Task: estimate the TM result for Ir(Co) in Rb2RhCo2S4 in Fmmm (1 of 8 replaced).
Answer: net spin moment of the cell 12 μB and largest spin moment on one atom 1.188 μB

Task: estimate the PBEsol result for V(Fe)[0] in MnFe2Rh9 in P4/mmm (simulation box of 48 atoms) (remark: not the ground state; doubtful).
Answer: net spin moment of the cell 29.9 μB

Q: What does optB88-vdW give for Cu(Sc) in wolframite-type ScTaO4 (1 of 4 replaced)?
A: The net spin moment of the cell is 2 μB and the largest spin moment on one atom is 0.865 μB.

Task: estimate the PBEsol result for Zn substituting for Tl (9-fold site) in GdTl9Te6 in I4/m (1 in 18) (remark: doubtful).
Answer: net spin moment of the cell 14 μB and largest spin moment on one atom 6.923 μB

Q: What does HISS give for V(O)[0] (site 3 of 3) in Eu2SO6 in C2/c (simulation box of 36 atoms)?
A: The net spin moment of the cell is 50 μB and the largest spin moment on one atom is 6.370 μB.

Task: estimate the PBEsol result for W(V) in FeVO4 in I-4m2 (1 of 4 replaced) (remark: doubtful).
Answer: net spin moment of the cell 0.000 μB and largest spin moment on one atom 3.439 μB

Q: What does PBEsol give for B substituting for C in Rb2HgC4N4 in Fd-3m (1 in 16)?
A: The net spin moment of the cell is 1 μB and the largest spin moment on one atom is 0.117 μB.

Task: estimate the r2SCAN+D3(BJ) result for Cl at the Ru position in TiSi2-type Al2Ru (site fraction 1/8) (remark: doubtful: the moment doesn't fit the electron count, so bands are partly filled on this k-mesh).
Answer: net spin moment of the cell 0.704 μB and largest spin moment on one atom 0.089 μB